According to DFT (r2SCAN), KSn4P3O12 [R3c] (remark: signs depend on the cell's orientation) has a second-harmonic generation coefficient d31 of -1.28 pm/V, a second-harmonic generation coefficient d33 of 0.27 pm/V and a second-harmonic generation coefficient d22 of -0.03 pm/V.

At the DFT (r2SCAN) level, TaLaSr2N4 [Pmn21] (remark: signs depend on the cell's orientation) shows a second-harmonic generation coefficient d33 of -19.2 pm/V, a second-harmonic generation coefficient d32 of 7.74 pm/V and a second-harmonic generation coefficient d31 of 6.28 pm/V.

According to DFT (r2SCAN), zinc-blende BN (remark: signs depend on the cell's orientation) has a second-harmonic generation coefficient d14 of 2.47 pm/V.

At the DFT (r2SCAN) level, TiBaTeO6 [P312] (remark: signs depend on the cell's orientation) shows a second-harmonic generation coefficient d22 of 3.71 pm/V.

At the DFT (r2SCAN) level, GaNbP2O12S [Cc] (remark: signs depend on the cell's orientation) shows a second-harmonic generation coefficient d33 of -3.21 pm/V, a second-harmonic generation coefficient d31 of 2.03 pm/V, a second-harmonic generation coefficient d11 of 2.01 pm/V, a second-harmonic generation coefficient d12 of -1.99 pm/V, a second-harmonic generation coefficient d32 of 1.63 pm/V and a second-harmonic generation coefficient d13 of -1.23 pm/V.

According to DFT (r2SCAN), Al3YCaO7 [Cmm2] (remark: signs depend on the cell's orientation) has a second-harmonic generation coefficient d32 of 0.32 pm/V, a second-harmonic generation coefficient d31 of -0.23 pm/V and a second-harmonic generation coefficient d33 of -0.08 pm/V.

At the DFT (r2SCAN) level, SnZnAsP [Cc] (remark: signs depend on the cell's orientation) shows a second-harmonic generation coefficient d32 of 139 pm/V, a second-harmonic generation coefficient d31 of -137 pm/V, a second-harmonic generation coefficient d11 of 40.8 pm/V, a second-harmonic generation coefficient d13 of 9.21 pm/V, a second-harmonic generation coefficient d33 of 3.39 pm/V and a second-harmonic generation coefficient d12 of 2.55 pm/V.

According to DFT (r2SCAN), Al2MgTe4 [I-42m] (remark: signs depend on the cell's orientation) has a second-harmonic generation coefficient d14 of -19.5 pm/V.